First-principles data

CaRhCuSi2 (I-4m2) | r²SCAN | mean Bader basin volume V_Bader of Ca 12.8 Å³ | mean Bader basin volume V_Bader of Rh 20.8 Å³ | mean Bader basin volume V_Bader of Cu 14.3 Å³ | mean Bader basin volume V_Bader of Si 17.0 Å³
CdVCl4 (C2/m) | r2SCAN+U+rVV10 | mean Bader basin volume V_Bader of Cd 15.7 Å³ | mean Bader basin volume V_Bader of V 11.5 Å³ | mean Bader basin volume V_Bader of Cl 28.0 Å³
CsNa2Gd2(BO3)(PO4)2 (Cmcm) | r²SCAN | mean Bader basin volume V_Bader of Cs 38.7 Å³ | mean Bader basin volume V_Bader of Na 8.6 Å³ | mean Bader basin volume V_Bader of Gd 14.5 Å³ | mean Bader basin volume V_Bader of B 1.6 Å³ | mean Bader basin volume V_Bader of P 2.8 Å³ | mean Bader basin volume V_Bader of O 17.3 Å³
CsRbFeCl4 (P-1) | r2SCAN+U+rVV10 | mean Bader basin volume V_Bader of Cs 38.5 Å³ | mean Bader basin volume V_Bader of Rb 27.3 Å³ | mean Bader basin volume V_Bader of Fe 13.1 Å³ | mean Bader basin volume V_Bader of Cl 34.4 Å³
C8H20Cl3NPd (C2/m) | r2SCAN+rVV10 | mean Bader basin volume V_Bader of N 7.3 Å³ | mean Bader basin volume V_Bader of H 6.2 Å³ | mean Bader basin volume V_Bader of Pd 19.8 Å³ | mean Bader basin volume V_Bader of C 8.7 Å³ | mean Bader basin volume V_Bader of Cl 30.3 Å³
Ta4Cr (I4/m) | r²SCAN | mean Bader basin volume V_Bader of Ta 17.6 Å³ | mean Bader basin volume V_Bader of Cr 13.7 Å³
KGdP4O12 (C2/c) | r²SCAN | mean Bader basin volume V_Bader of K 20.7 Å³ | mean Bader basin volume V_Bader of Gd 14.0 Å³ | mean Bader basin volume V_Bader of P 2.9 Å³ | mean Bader basin volume V_Bader of O 16.0 Å³
K2U3O8(IO3)4 (P-1) | r²SCAN | mean Bader basin volume V_Bader of K 19.7 Å³ | mean Bader basin volume V_Bader of U 14.5 Å³ | mean Bader basin volume V_Bader of I 17.1 Å³ | mean Bader basin volume V_Bader of O 15.9 Å³